Simulation summary

When solid Cu4(C3H5O2)4 (C3H5O2 has SMILES CCC(=O)[O-]) (molecular crystal, P-1, Z = 2 (primitive cell), ordered model of the disordered structure) is calculated with rev-vdW-DF2 (remark: the crystal's bond lengths may be wrong, to judge by measurements), the density is 2.184 g/cm^3.
When vacancy-assisted diffusion of substitutional bismuth on silicon sites in silicon (path: the lowest for long-range travel, charge -1) is calculated with r2SCAN (remark: a change of spin could lower the barrier; this method missed its lab check), the ΔV_m (> 0 if the migration barrier rises under compression) is -10.3 Å³, the strain derivative of the migration barrier for biaxial strain in the (001) plane (tensile positive), minimum over orientations is 43 meV/%, the dE_m/dε for in-plane biaxial strain, (001) plane (ε > 0 in tension, max. over orientations) is 146 meV/%, the min. dE_m/dε over orientations (uniaxial stress ∥ [110], tensile ε > 0) is -31 meV/% and the highest change in migration barrier per unit tensile strain over all orientations, uniaxial stress along [110] is 89 meV/%.
We ran r²SCAN+rVV10 on the reaction [C2H2N3]* + MoCl5 → Cl* + [C2H2N3]MoCl4 at a full inhibitor layer of 1,2,4-triazole (bound by triazole + OH* → C2H2N3* + H2O; 3.4 per nm²) on amorphous SiO₂ with 4.1×10¹⁴ OH/cm² (supercell area of 1.45 nm²) (remark: one patch of a glass that a learned potential made; the slab has a lower form) and found that its d(Mo–N) of the reacting pair at the TS is 3.09 angstrom, its d(Cl–Si) of the reacting pair at the TS is 2.09 angstrom, its d(Mo–Cl) of the reacting pair at the TS is 2.81 angstrom and its d(N–Si) of the reacting pair at the TS is 2.65 angstrom.
We ran RPBE on a twofold-coordinated N with a dangling bond (bonded to two Si) near the Si₂N₂O/Si(001) interface (4.6 Å into the amorphous Si2N2O from interface 1, total charge 0, reaction: N-H → bare N + H on a nearby anion) (remark: one path at one site in one model; not checked against measurements) and found that its E_TS − E_IS is 2.56 eV, its reverse barrier is 0.66 eV and its energy change of the reaction (products minus reactants) is 1.90 eV.
We ran rev-vdW-DF2 on CH₃C(CH)OH/Ru(0001) and found that its net QTAIM charge on the adsorbate is -0.45 e, its adsorbate-induced work function change, one adsorbate per 1.02 nm² is -0.78 eV and its highest harmonic wavenumber of the adsorbate is 3523 cm^-1.
We ran rev-vdW-DF2 on Co(CH₃CH(CH₂)NC(CH₃)NCH(CH₃)CH₃)/Co(0001) (remark: this method missed its lab check) and found that its E_form using solid Co and CH₄, NH₃ and H₂ gases as references is 6.74 eV.
When the gas-phase oxidative addition of H₂ to [Rh(acac)(cod)] to give [RhH₂(acac)(cod)] (acac: acetylacetonate, cod: 1,5-cyclooctadiene) is calculated with transition-state theory with Eckart tunneling on ωB97M-V//ωB97X-D3(BJ) (remark: this method missed its lab check on rates; may be far slower at low pressure), the log10 of the ratio of reaction rate to collision rate at 100 °C in the high-pressure limit is -14.3, the log10 of the ratio of reaction rate to collision rate at 200 °C in the high-pressure limit is -12.0, the log10 of the ratio of reaction rate to collision rate at 300 °C in the high-pressure limit is -10.5 and the log10 of the ratio of reaction rate to collision rate at 400 °C in the high-pressure limit is -9.4.
We ran rev-vdW-DF2//r²SCAN+rVV10 on the reaction O(g) → O(surface) on tungsten (110) surface, bare before adsorption, with 28.3 × 10¹⁴ O atoms/cm² adsorbed (cell area 0.85 nm²) (remark: r2SCAN+rVV10 missed its lab check; a rebuilt layer, which a real surface needn't reach) and found that its average ΔE of reaction over the coverage range from zero to the present coverage is -6.46 eV.
We ran ωB97M-V/SMD//B3LYP-D4 on transition state 2 of the aqueous-phase Si(GeH₃)(OH)₂-GeH₃ + HF reaction (Si–Ge scission, cluster model of SiGe) (3 further explicit waters, etchant at 1 mol/L, associative path; at this point: Si-Ge breaks) (remark: the vibrations don't confirm a saddle) and found that its Wiberg bond order (WBO) of the silicon–germanium bond to the leaving group is 0.21, its IAO charge on the central Si atom is 1.53 e and its leaving Ge atom charge (IAO) is -0.36 e.
When an extra Cu atom in organosilicate glass (SiCOH) with CH2 as a quarter of its bridges (charge +2, Fermi level at mid-gap, mean over cells' lowest sites) is calculated with PBEsol on r²SCAN geometries (remark: not checked against measurements; the glass is a bond-switching model; an electronic state is unsure), the solution energy referenced to bulk Cu is 6.02 eV and the solution energy relative to a free Cu atom is 1.94 eV.
When an O atom (neighbours Zn at 1.89 Å (which has 4 O), Zn at 2.02 Å (4 O), In at 2.10 Å (6 O), Zn at 2.14 Å (4 O)) in amorphous In-Zn oxide (In:Zn = 1:3) (defect-free, quenched sample 1, 1 eV broadening, energy scale calibrated to ZnO's measured peak) is calculated with LAK with a full core hole on r²SCAN geometries (remark: such values missed their lab check; a learned potential made the glass), the O K-edge absorption onset at a cross section of 0.25 Mb is 532.08 eV, the spectral centroid E_c of the oxygen K-edge absorption in the range 528 to 548 eV is 538.51 eV, the O K-edge XAS peak position (1st of 3 peaks) is 533.9 eV, the O K-edge NEXAFS peak energy (2nd peak out of 3) is 537.8 eV and the oxygen K-edge NEXAFS peak position (3rd peak out of 3) is 546.5 eV.
We ran PBEsol on titanium-doped ZrO₂, monoclinic P21/c polymorph, 6.25% cation-site doping (0 GPa, Zr₃₀Ti₂O₆₄ quasirandom supercell, single configuration) and found that its ε_r^S (static, mean) is 21.8, its minimum principal value of the static relative permittivity tensor at fixed strain is 17.4, its intermediate principal low-frequency dielectric constant at constant strain, ionic plus electronic is 22.7 and its highest principal static relative permittivity at constant strain is 25.2.
We ran r²SCAN molecular dynamics on one impact of a neutral 25 eV Ar atom on rearranged a-Si₃N₄ + F + NH system (incident along the normal, aimed at a point 0.1 Å from the highest Si atom, on a line that passes 0.69 Å from F 0.6 Å above the top and 0.10 Å from Si 0.8 Å below the top, slab at 0 K, depths below the host's highest atom, negative above it) (remark: one trajectory, not a mean; a learned potential made the glass) and found that its kinetic energy (KE) of the substrate atoms at a simulation time of 290.2 fs is 5.72 eV.
We ran r²SCAN+rVV10 on atomic N adsorbed on bare TiN(100) (coverage 0.86 per nm²) (remark: this method missed its lab check; a bond of the surface opens) and found that its adsorption energy (negative if bound) is -3.84 eV and its adsorption energy with respect to 1/2 N₂(g) is 0.95 eV.
When Pca2₁ ZrO₂ with 6.25% Ti on the cation sites (Zr₃₀Ti₂O₆₄ SQS (one configuration), (001) film, in-plane strain 0% biaxial, single domain, long axis labelled 1, polarization axis labelled 3 with its sense taken from the fluorite parent) is calculated with r²SCAN+rVV10 (remark: not checked against measurements), the piezoelectric charge constant d33,f of a clamped film, perpendicular to the film plane is -6.11 pm/V.
When near-interface O vacancy in Al₂O₃/Ge(001) (d = 1.4 Å into a-Al₂O₃ from interface #1, Ge(001) (upper face)/Al₂O₃, site CN = 1 (Al) + 1 (Ge)) is calculated with HSE06 (remark: one site in one model; includes a wider rearrangement of the stack; not converged with the cell's size; a lower structure may be missing; this method missed its lab check; includes rebonding), the ΔQ = (Σ m_i ΔR_i²)^½ between charge states +2 and 0 is 28.7 amu^½ Å.
When nickel at an interstitial site in zinc blende boron phosphide (F-43m, #216) (zero net charge) is calculated with HSE06, the Ni self-force constant (same in all directions) is 6.2 eV/Å².
We ran DLPNO-CCSD(T)/CBS//B3LYP-D4 plus ωB97M-V/SMD solvation on Si-N bond breaking by H2O (aqueous, Si3N4 cluster model Si(NH₂)₃-NHSiH₃) (associative reaction in pure water with 3 more waters included explicitly) (remark: this method missed its lab check; the change with temperature is unreliable; ωB97M-V's Si-N barriers are far below those from measured etch rates) and found that its log₁₀(k_TST/s⁻¹) per bond (pure H₂O, 80 °C) is -1.2 and its log₁₀(k_TST/s⁻¹) per bond (pure H₂O, 160 °C) is -0.1.
We ran r²SCAN on PBEsol geometries on O atoms dispersed at random in the lattice interstices of titanium disilicide (Fddd, #70) (defect-to-lattice-site ratio 6.2:100) (remark: the interstitials may not be on their most stable site) and found that its approximate relative contribution of titanium to the PDOS at E_F is 81 %, its approximate relative contribution of silicon to the PDOS at E_F is 16 % and its approximate relative contribution of oxygen to the PDOS at E_F is 3 %.
When a free pair of neutral phosphorus and gallium atoms (lowest electronic state found, relative to the separated-atom limit) is calculated with scalar-relativistic r²SCAN (remark: not checked against measurements), the interaction energy at a separation of 1.8 Å is -0.348 eV and the interaction energy at a separation of 2 Å is -1.821 eV.
We ran rev-vdW-DF2 on an ordered monolayer of the carboxylic acid C13H26O2 (R-COOH → RCOO* + ½ H2, R = dodecyl) on Ta(110) (clean surface) (Γ = 3.72 molecules nm⁻², 2/cell) (remark: this kind of calculation missed its lab check; a carboxylate has bent over, and binds through its carbon too) and found that its SAM thickness (uncoated surface's top atom to molecules' top atom, H atoms excluded) is 12.8 angstrom.
When a single Ir adatom at an Si-substituted B-type step of Ir(111), with every second edge atom replaced by Si is calculated with transition-state theory on r²SCAN+rVV10 (remark: this method missed its lab check on barriers; the adatom is metastable, as it's lower once it enters or rearranges the surface; the program warned about an electronic state; the added element's arrangement is assumed), the hop frequency per pathway for crossing the descending step at 25 °C is 76 s⁻¹, the hop frequency per pathway for crossing the descending step at 100 °C is 9600 s⁻¹, the hop frequency per pathway for crossing the descending step at 250 °C is 2.4e+06 s⁻¹ and the hop frequency per pathway for crossing the descending step at 400 °C is 5.2e+07 s⁻¹.
When N on O's site in amorphous In-Ga-Zn oxide (In:Ga:Zn = 2:1:3) (at an O site originally bonded to Zn at 1.88 Å, Zn at 1.92 Å, In at 2.04 Å) is calculated with DD-PBE0 (remark: a learned potential made the glass; not checked against measurements, and a related check on crystals missed; one site in one model; includes a lasting rearrangement of the glass), the (1+/1-) CTL below the CBM is 0.33 eV and the (1+/1-) CTL above the VBM is 2.72 eV.
When AlMe2Cl adsorbed on amorphous Si2N2O with 1.7 NH2, 3.4 OH and 3.4 NH per nm² (coverage 0.85 per nm², intact) is calculated with r²SCAN+rVV10 (remark: one small patch, and a learned potential made the glass; the surface is metastable, as it has a lower form), the net atoms-in-molecules (Bader) charge on the adsorbate is 0.05 e and the adsorption-induced vacuum level shift is 0.53 eV.
When a tantalum-for-gallium substitution in indium gallium zinc oxide (R3m, #160) is calculated with HSE06 (remark: a further charge may be stable), the highest thermodynamically stable charge state is 2 e and the lowest value of q among the stable charge states is 0.00 e.
When the ionizing collision of an electron with a free IF₃ molecule producing IF₂ + F⁺ + 2e is calculated with ωB97M-V//ωB97X-D3(BJ) (remark: not checked against measurements), the minimum energy thermochemically required for the reaction at 0 K is 20.40 eV.
We ran HSE06 on r²SCAN+rVV10 geometries on HfO₂ in the antipolar orthorhombic phase, space group Pbca (No. 61) (epitaxially strained to the (001) plane of the polar phase at -1% biaxial strain, in its own lowest-energy orientation) (remark: not checked against measurements) and found that its highest occupied state relative to that of the polar Pca2_1 film (anion alignment) is -0.13 eV and its ΔE_C relative to the polar Pca21 film (aligned at the anions) is -0.21 eV.
We ran r²SCAN-D4//ωB97X-D3(BJ) on the gas-phase ion-pair formation e⁻ + Si(OH)3(OEt) → Si(OH)3⁻ + OEt⁺ (rearranged) + e⁻ (remark: not checked against measurements) and found that its minimum energy thermochemically required for the reaction at 0 K is 10.27 eV.
We ran PBE0-D3(BJ) on r²SCAN+rVV10 geometries on one Kr atom in OH-containing amorphous SiO₂ (OH/Si molar ratio 1/6, cell composition Si₃₆O₇₅H₆) (bottleneck geometry for a single cell: centre to nearest atom of the empty glass 2.28 Å, ring composition 12 Si and 12 O, shortest guest–glass separation Kr···O 2.83 Å) (remark: not checked against measurements; the glass is a bond-switching model) and found that its overall permeation barrier along the optimal minimum-energy path (MEP) through the glass, referenced to the isolated gas species is 0.69 eV and its diffusion activation energy E_D (maximum along the most favourable pathway through the glass, measured from the most stable site) is 1.06 eV.
When neodymium-doped ZrO₂, monoclinic P21/c polymorph, 6.25% cation-site substitution, 1.56% of O sites vacant as compensation (0 GPa, Zr₃₀Nd₂O₆₃ quasirandom supercell, single configuration) is calculated with LDA (remark: not checked against measurements), the relative energy (polar Pca2_1 phase = 0) is -18.4 meV per formula unit.
We ran HISS on one extra H2O molecule (intact or dissociated into two OH groups) in amorphous In-Ga-Zn-O (In:Ga:Zn = 3:1:1) (at a site beside a void where it rests at charge 0 as two hydroxyls, with O bonded to Ga at 1.89 Å, In at 2.23 Å, and O bonded to Ga at 1.97 Å, In at 2.23 Å) (remark: a learned potential made the glass; not checked against measurements, and a related check on crystals missed; one site in one model) and found that its reaction energy for dissociation of the molecule into two hydroxyls is -0.47 eV.
We ran r²SCAN+rVV10//rev-vdW-DF2 on the reaction Ni(CH2CHCH2)(Cp)* → Ni(CH2CHCH2)* + (Cp)* on Al/Ni-terminated NiAl(110) precovered with 2.1 CH2CHCH2 per nm² (A = 0.94 nm²) (remark: the same calculation in rev-vdW-DF2 missed its lab check on clean surfaces' barriers; a lower path may have been missed; DFT didn't follow the whole path) and found that its activation energy (E_a) relative to the adsorbed reactant state is 1.29 eV and its transition-state energy referenced to the vapor-phase reactant is 0.51 eV.